First-principles data

amorphous InGaZnO4 quenched at 3 K/ps, Ga atom (bonded to 5 O at 1.84 to 2.18 Å), defect-free, quenched sample 3
functional: LAK on r²SCAN geometries
remark: such values missed their lab check; a learned potential made the glass
⁷¹Ga quadrupolar coupling constant C_Q: 12.2 MHz